Calculated properties

[r2SCAN+rVV10] Si dangling bond back-bonded to three Si atoms near the Al2O3/Si(001) interface, 0.9 Å into the Si from interface 1, the upper (001) face of Si against Al2O3, total charge 0, reaction: Si-H + NH3 → Si-NH2 + H2 (remark: one path at one site in one model; an end point may not be fully relaxed; more than one step, with one saddle converged; not checked against measurements): Ea,rev = 1.51 eV
[r²SCAN] amorphous In-Ga-Zn-O (In:Ga:Zn = 2:1:3), O atom (bonded to 1 In, 1 Ga and 2 Zn; 3.02 Å from the defect) at interstitial H (charge -1; as H on metal; nearest metals Zn at 1.7 Å, Zn at 1.9 Å, Zn at 2.5 Å, Zn at 2.8 Å and Zn at 3.1 Å) (remark: not checked against measurements; a learned potential made the glass; usually not the lowest form at this charge; includes a lasting rearrangement of the glass; without the cell's charged background, about 0.2 eV higher per unit of positive charge; with the core hole its sign may differ): initial-state O 1s core-level shift (CLS) from the mean O binding energy in the defect-free film = 0.09 eV, defect-induced initial-state shift in the O 1s binding energy of the same atom = -0.04 eV
[r2SCAN on HSE06 geometries] monoclinic ZrO2 (P21/c), Tc on Zr's site, charge +2, spin 1/2, about C1 symmetry: net spin magnetization summed over all O sites = 0.20 electrons, net spin magnetization summed over all Tc sites = 0.78 electrons, net spin magnetization summed over all Zr sites = 0.02 electrons
[PBE0-D3(BJ)//ωB97X-D3(BJ)] reactant complex of the gas-phase protolysis Cu(dmap)2 + H2O2 → Cu(dmap)(OOH) + Hdmap, doublet; Hdmap: 1-dimethylamino-2-propanol, dmap: 1-dimethylamino-2-propoxide (remark: not checked against measurements): enthalpy relative to the separated reactants at 298 K = -62.0 kJ/mol
[r²SCAN] Rh at the Σ9 (114)[1-10] symmetric tilt grain boundary in bcc Mo, substituting on the most compressed Mo site, one solute atom per 0.84 nm² (remark: this method missed its lab check): E_seg relative to a substitutional site in bulk Mo (negative if bound) = -1.34 eV
[r²SCAN] low quartz (SiO2), (Sn(Si) + As(Si)) complex, energetically preferred configuration in each charge state (remark: not checked against measurements): P_min (q = +1, EF at VBM), lowest principal value of the elastic dipole tensor Pij (P > 0 for expansion) = -2.6 eV, intermediate principal value of the force dipole tensor (elastic dipole, positive for dilation of the crystal) in the +1 charge state, EF at the valence band top = 3.1 eV, maximum eigenvalue of the elastic dipole tensor Pij for q = +1 and EF = E_VBM (positive = expansive) = 5.2 eV
[r2SCAN+rVV10//rev-vdW-DF2] SiH2I on NiSi(111) with mixed Ni/Si termination and an iPr-amd precoverage of 1.3 per nm², 1.54 nm² cell, iPr-amd: N,N'-diisopropylacetamidinate (remark: the same calculation in rev-vdW-DF2 missed its lab check on clean surfaces; the clean surface's cell may differ in width): ΔΔE_ads vs. clean surface (positive = weaker binding) = 0.13 eV
[HSE06 on r2SCAN geometries] La_i in amorphous MgAl2O4, cell average, taking the minimum-energy configuration from each cell (remark: not checked against measurements; a learned potential made the glass; charge or spin leaves the guest in some cells; a charge between them is left out, as it didn't stay on the guest): (+3/+1) CTL above the VBM = 4.19 eV